Simulation summary

compound  symmetry  functional  states at the Fermi level [per eV per atom]
LaMg₄Cu  Pmma  r²SCAN  0.56
Ca2Pt4Al3Sn  P-4m2  r²SCAN  0.45
Ca₄RhP  P4/mmm  r²SCAN  0.63
La₂C₂Bi  C2/c  r²SCAN  0.46
Y₅NiRh₄  P4/mmm  r²SCAN  0.49
CaLa₃Zn₃  Cmmm  r²SCAN  0.74
Rb4IrO6  R-3c  r²SCAN  0.26
Mg₂PtAl₆  P-3m1  r²SCAN  0.32
Ag2ZnGa3  Pmm2  r²SCAN  0.30
CaAg₃Al₅  Cmcm  r²SCAN  0.25
Mg₆Ni₂In  Immm  r²SCAN  0.42
Ca6MgPd2  Immm  r²SCAN  0.67